DFT results

| crystal | space group | case | theory | volume [Å³ per atom] |
|---|---|---|---|---|
| AcKSe2 | R-3m | -3% biaxial strain parallel to (0001) | PET-MAD-S 1.6 (machine-learned potential) | 33 |
| Ga4PSb3 | R3m | - | r²SCAN | 27 |